Calculated properties

DFT (r2SCAN) predicts that orthorhombic PbTi8Ge3 in Imm2 (at 7.5 gigapascals) has a distance from Ge to its farthest first-shell neighbor of 2.940 Å and a change in cell volume of -4.958 %.
DFT (r2SCAN) gives CrB-type YGe a distance from Ge to its farthest first-shell neighbor of 3.212 Å.
DFT (r2SCAN) predicts that orthorhombic GeSi2 in Imma (under uniaxial strain of -1% in the [010] direction) has a distance from Ge to its farthest first-shell neighbor of 2.433 Å and an avg. transverse strain εT of 0.192 %.